Calculated properties

We ran LDA (VWN) on BiNbSe4 (P-6m2, #187) ((0001) in-plane biaxial strain of -3.6%) and found that its density of states within about 0.2 eV of the Fermi energy is 0.848 states/eV per atom.

When GaCu (P3m1, #156) is calculated with DFT (r2SCAN), the density of states within about 0.2 eV of the Fermi energy is 0.310 states/eV per atom.

We ran GFN1-xTB (tight binding) on Ag2I3 (R-3c) and found that its density of states within about 0.2 eV of the Fermi energy is 1.035 states/eV per atom.

When CuIn (R-3m) is calculated with DFT (PBEsol), the density of states within about 0.2 eV of the Fermi energy is 0.358 states/eV per atom and the average Fermi velocity is 12.04 10⁵ m/s.

When MgZnO2 (P4/mmm, #123) is calculated with DFT (PBEsol), the density of states within about 0.2 eV of the Fermi energy is 0.045 states/eV per atom.

We ran DFT (PBEsol) on rock-salt TiC (Fm-3m) and found that its density of states within about 0.2 eV of the Fermi energy is 0.151 states/eV per atom, its average Fermi velocity is 5.582 10⁵ m/s, its direction-averaged ω_p is 3.549 eV and its orientationally averaged ρλ figure of merit is 24.04 10⁻¹⁶ Ω m².

When CuRuIrNi (F-43m, #216) is calculated with DFT (r2SCAN), the density of states within about 0.2 eV of the Fermi energy is 1.100 states/eV per atom and the average Fermi velocity is 2.108 10⁵ m/s.

We ran DFT (PBEsol) on Ti4MoN5 (C2/m, #12) ((001) in-plane biaxial strain of -2%) and found that its density of states within about 0.2 eV of the Fermi energy is 0.363 states/eV per atom, its strain-induced change in total energy is 15.02 meV per atom and its mean in-plane stress σ_∥ (positive = tensile) is -13.15 GPa.